Calculated properties

B4Fe4O16Pb3Sr (space group Pm, no. 6)
functional: r²SCAN+U+rVV10
volume: 12.1 Å^3/atom

FeO3Rh (space group P6_3/mmc, no. 194)
functional: r²SCANh
magnetic moment: 0.00 Bohr magnetons per atom

Ni2O5PdSn (space group P1, no. 1)
functional: r²SCAN+U+rVV10
mass density: 7.12 g cm⁻³
ΔE vs. competing phases: 71 meV per atom
density of states at the Fermi level: 0.13 per eV per atom

AsBrO4Te (space group P-1, no. 2)
functional: r²SCAN+rVV10
mass density: 4.77 g cm⁻³
cohesive energy (E_coh): 3.68 eV/atom

Hg2AuInTe4 (space group I-42m)
functional: r²SCAN+rVV10
volume: 33.8 Å^3/atom

As2Cd2Mg (space group P-3m1, no. 164)
functional: G₀W₀@HSE06 with spin-orbit coupling
E_inv (G0W0, negative for inverted bands): 0.62 eV
G0W0 class margin: 0.62 eV
persistent inversion energy in the single-shot GW approximation: 0.62 eV

Li15Mn4O(PO4)3P4 (space group P-42m), (106) surface
functional: DFT-r2SCAN
remark: perhaps lowered by a distortion
γ_surf: 1.14 J m⁻²

Cm6NiAs2 (space group P-62m, no. 189)
functional: DFT-r2SCAN
bulk modulus B0: 65 GPa

CuO5Y3 (space group R-3, no. 148)
functional: DFT-r2SCAN
formation energy from the elements: -3.19 eV/atom

Cu2CrV3S8 (space group R-3m)
functional: r²SCAN+rVV10
volume: 16.9 Å^3/atom

NbO6V2 (space group Pca2_1, no. 29)
functional: r²SCAN+U
mass density: 5.09 g cm⁻³
ΔE vs. competing phases: 4 meV per atom

Mn3NiTaZr (space group R3m, no. 160), double counting: fixed, bands: r2scan, kelvin: 600
functional: r²SCAN+DMFT at 600 K with a fixed double counting, paramagnetic
paramagnetic DMFT band gap: 0.0 eV
maximum persistent local moment μ_loc (one Cartesian component, paramagnetic DMFT): 0.99 Bohr magnetons
largest single-axis instantaneous local moment from dynamical mean-field theory: 2.30 Bohr magnetons

C2NiPa2 (space group I4/mmm, no. 139)
functional: DFT-r2SCAN
formation energy from the elements: -0.55 eV/atom

aluminium orthophosphate (AlPO4) (space group P2_1/c, no. 14)
functional: DFT-r2SCAN
shear modulus: 19 GPa
Young's modulus: 39 GPa
measured: AlPO4 (berlinite, P3121): shear modulus 33 GPa (298 K, isotropic average, constant electric field)

Al2As4SnZn (space group I-42m, no. 121), light: sun, lifetime: 1, gap: HSE06, bands: semilocal
functional: AMSET (on r²SCAN's bands)
electron mobility in the cell: 1028.7 cm2/V·s
hole mobility in the cell: 259.2 cm2/V·s

HfO12W4 (space group P-1, no. 2)
functional: r²SCAN+U
largest site-resolved magnetic moment: 0.41 Bohr magnetons
spontaneous magnetization: 0.00 T
energy change from FM to the most stable non-FM ordering: -13.2 meV per magnetic atom